{"formula": "polar orthorhombic HfO2", "sg": "Pca21", "case": "Ti_{Hf} center, charge -2, spin 1, about C1 symmetry, nucleus: O with 3 Hf at 2.03 to 2.14 Å, 3.55 Å from the atom with the most spin", "xc": "DFT-HSE06", "remark": "the electron may be partly the host's own", "smallest-magnitude principal value of the ¹⁷O hyperfine tensor [MHz]": -1.90, "principal component of A(¹⁷O) with the second-largest magnitude [MHz]": -2.00, "¹⁷O HFC principal value Aii (greatest in magnitude) [MHz]": -3.76, "A_iso^core(¹⁷O) [MHz]": 0.31}
{"formula": "sapphire (Al2O3)", "case": "Ag_{i} center, charge 0, spin 1/2, about C3 symmetry, nucleus: O with 4 Al at 1.78 to 2.10 Å, 1.78 Å from the atom with the most spin, mean of 3 alike", "xc": "DFT-HSE06", "remark": "this charge is never the stable one", "smallest-magnitude principal value of the ¹⁷O hyperfine tensor [MHz]": -30.2, "principal component of A(¹⁷O) with the second-largest magnitude [MHz]": -30.4, "¹⁷O HFC principal value Aii (greatest in magnitude) [MHz]": -39.9, "A_iso^core(¹⁷O) [MHz]": 1.74}